Calculated properties

Task: estimate the G0W0@ωB97X-D3(BJ)//ωB97X-D3(BJ) result for gaseous RhCp(vtms)(CO) (name: carbonyl(cyclopentadienyl)(vinyltrimethylsilane)rhodium) (remark: not checked against measurements).
Answer: E_B of occupied level 7 (numbered from the HOMO, degenerate levels grouped) 10.4 eV, E_B of occupied level 8 (numbered from the HOMO, degenerate levels grouped) 10.8 eV, E_B of occupied level 9 (numbered from the HOMO, degenerate levels grouped) 10.8 eV, E_B of occupied level 10 (numbered from the HOMO, degenerate levels grouped) 11.1 eV, E_B of occupied level 11 (numbered from the HOMO, degenerate levels grouped) 13.4 eV and E_B of occupied level 12 (numbered from the HOMO, degenerate levels grouped) 13.5 eV

Task: estimate the G0W0@ωB97X-D3(BJ)//ωB97X-D3(BJ) result for gaseous CCl3Br (name: bromotrichloromethane).
Answer: E_B of occupied level 7 (numbered from the HOMO, degenerate levels grouped) 16.6 eV

Task: estimate the G0W0@ωB97X-D3(BJ)//ωB97X-D3(BJ) result for gaseous IrCp(CO)2 (name: dicarbonyl(cyclopentadienyl)iridium) (remark: not checked against measurements).
Answer: E_B of occupied level 7 (numbered from the HOMO, degenerate levels grouped) 13.8 eV, E_B of occupied level 8 (numbered from the HOMO, degenerate levels grouped) 14.3 eV, E_B of occupied level 9 (numbered from the HOMO, degenerate levels grouped) 14.7 eV, E_B of occupied level 10 (numbered from the HOMO, degenerate levels grouped) 15.1 eV, E_B of occupied level 11 (numbered from the HOMO, degenerate levels grouped) 15.6 eV and E_B of occupied level 12 (numbered from the HOMO, degenerate levels grouped) 16.1 eV

Q: What does G0W0@ωB97X-D3(BJ)//ωB97X-D3(BJ) give for gaseous Hf(OEt)4 (name: tetraethoxohafnium) (remark: not checked against measurements)?
A: The E_B of occupied level 7 (numbered from the HOMO, degenerate levels grouped) is 14.2 eV, the E_B of occupied level 8 (numbered from the HOMO, degenerate levels grouped) is 15.5 eV, the E_B of occupied level 9 (numbered from the HOMO, degenerate levels grouped) is 15.9 eV, the E_B of occupied level 10 (numbered from the HOMO, degenerate levels grouped) is 15.9 eV, the E_B of occupied level 11 (numbered from the HOMO, degenerate levels grouped) is 20.1 eV and the E_B of occupied level 12 (numbered from the HOMO, degenerate levels grouped) is 23.7 eV.

Q: What does G0W0@ωB97X-D3(BJ)//ωB97X-D3(BJ) give for gaseous CHF=CF (name: 1,2-difluorovinyl radical) (remark: not checked against measurements)?
A: The E_B of occupied level 7 (numbered from the HOMO, degenerate levels grouped) is 18.0 eV, the E_B of occupied level 8 (numbered from the HOMO, degenerate levels grouped) is 18.4 eV, the E_B of occupied level 9 (numbered from the HOMO, degenerate levels grouped) is 19.0 eV, the E_B of occupied level 10 (numbered from the HOMO, degenerate levels grouped) is 19.3 eV, the E_B of occupied level 11 (numbered from the HOMO, degenerate levels grouped) is 21.4 eV and the E_B of occupied level 12 (numbered from the HOMO, degenerate levels grouped) is 25.2 eV.

Task: estimate the G0W0@ωB97X-D3(BJ)//ωB97X-D3(BJ) result for gaseous MoF4(OH) (name: tetrafluoro(hydroxo)molybdenum) (remark: not checked against measurements).
Answer: E_B of occupied level 7 (numbered from the HOMO, degenerate levels grouped) 14.9 eV, E_B of occupied level 8 (numbered from the HOMO, degenerate levels grouped) 15.4 eV, E_B of occupied level 9 (numbered from the HOMO, degenerate levels grouped) 15.8 eV, E_B of occupied level 10 (numbered from the HOMO, degenerate levels grouped) 16.3 eV, E_B of occupied level 11 (numbered from the HOMO, degenerate levels grouped) 16.8 eV and E_B of occupied level 12 (numbered from the HOMO, degenerate levels grouped) 17.2 eV

Task: estimate the G0W0@ωB97X-D3(BJ)//ωB97X-D3(BJ) result for gaseous BHI2 (name: diiodoborane) (remark: not checked against measurements).
Answer: E_B of occupied level 7 (numbered from the HOMO, degenerate levels grouped) 21.4 eV and E_B of occupied level 8 (numbered from the HOMO, degenerate levels grouped) 22.3 eV

Task: estimate the G0W0@ωB97X-D3(BJ)//ωB97X-D3(BJ) result for gaseous Rh(allyl)3 (name: tris(allyl)rhodium) (remark: not checked against measurements).
Answer: E_B of occupied level 7 (numbered from the HOMO, degenerate levels grouped) 10.8 eV, E_B of occupied level 8 (numbered from the HOMO, degenerate levels grouped) 12.2 eV, E_B of occupied level 9 (numbered from the HOMO, degenerate levels grouped) 12.9 eV, E_B of occupied level 10 (numbered from the HOMO, degenerate levels grouped) 13.2 eV, E_B of occupied level 11 (numbered from the HOMO, degenerate levels grouped) 13.5 eV and E_B of occupied level 12 (numbered from the HOMO, degenerate levels grouped) 14.5 eV

Q: What does G0W0@ωB97X-D3(BJ)//ωB97X-D3(BJ) give for gaseous OCH2CF3 (name: 2,2,2-trifluoroethoxyl radical) (remark: not checked against measurements)?
A: The E_B of occupied level 7 (numbered from the HOMO, degenerate levels grouped) is 16.0 eV, the E_B of occupied level 8 (numbered from the HOMO, degenerate levels grouped) is 16.4 eV, the E_B of occupied level 9 (numbered from the HOMO, degenerate levels grouped) is 16.8 eV, the E_B of occupied level 10 (numbered from the HOMO, degenerate levels grouped) is 16.8 eV, the E_B of occupied level 11 (numbered from the HOMO, degenerate levels grouped) is 17.2 eV and the E_B of occupied level 12 (numbered from the HOMO, degenerate levels grouped) is 17.3 eV.

Q: What does G0W0@ωB97X-D3(BJ)//ωB97X-D3(BJ) give for gaseous RhH2F (name: fluorodihydridorhodium) (remark: not checked against measurements; a species has a lower, rearranged form)?
A: The E_B of occupied level 7 (numbered from the HOMO, degenerate levels grouped) is 34.1 eV.

Q: What does G0W0@ωB97X-D3(BJ)//ωB97X-D3(BJ) give for gaseous GeF4(py) (name: tetrafluoro(pyridine)germanium)?
A: The E_B of occupied level 7 (numbered from the HOMO, degenerate levels grouped) is 14.6 eV, the E_B of occupied level 8 (numbered from the HOMO, degenerate levels grouped) is 14.9 eV, the E_B of occupied level 9 (numbered from the HOMO, degenerate levels grouped) is 15.0 eV, the E_B of occupied level 10 (numbered from the HOMO, degenerate levels grouped) is 15.1 eV, the E_B of occupied level 11 (numbered from the HOMO, degenerate levels grouped) is 15.8 eV and the E_B of occupied level 12 (numbered from the HOMO, degenerate levels grouped) is 16.3 eV.

Task: estimate the G0W0@ωB97X-D3(BJ)//ωB97X-D3(BJ) result for gaseous Si(NEt2)2 (name: bis(diethylamido)silicon).
Answer: E_B of occupied level 7 (numbered from the HOMO, degenerate levels grouped) 12.8 eV, E_B of occupied level 8 (numbered from the HOMO, degenerate levels grouped) 13.0 eV, E_B of occupied level 9 (numbered from the HOMO, degenerate levels grouped) 13.1 eV, E_B of occupied level 10 (numbered from the HOMO, degenerate levels grouped) 13.5 eV, E_B of occupied level 11 (numbered from the HOMO, degenerate levels grouped) 13.9 eV and E_B of occupied level 12 (numbered from the HOMO, degenerate levels grouped) 14.2 eV